We ran r2SCAN on HSE06 geometries on the Cd–F complex (Cd_Ga–Fᵢ) in GaN (charge state -1, total spin 1/2, approximate point group C1) and found that its combined contribution of all cadmium atoms to the net spin magnetisation is 0.02 electrons, its combined contribution of all fluorine atoms to the net spin magnetisation is 0.04 electrons, its combined contribution of all gallium atoms to the net spin magnetisation is -0.01 electrons and its combined contribution of all nitrogen atoms to the net spin magnetisation is 0.94 electrons.